Calculated properties

When the reaction O(g) → O(surface) on H-saturated 4H-SiC(000-1) (one H on each topmost C) after 1.0 O/nm² of adsorption (0.98 nm² cell) is calculated with RPBE//r2SCAN+rVV10 (remark: r2SCAN+rVV10 missed its lab check on metals; a rebuilt layer, which a real surface needn't reach; on the hexagonally stacked one of this polytype's two terraces), the avg. reaction energy, zero to current coverage is -4.44 eV. When Be on Ti's site in Pb2ZrTiO6 (R3m) (with the pure elements as reservoirs) is calculated with r2SCAN with HSE06 band edges (remark: not checked against measurements), the formation energy (EF = Eg/2) is 4.03 eV and the most stable charge state with the Fermi level at midgap is -2 e.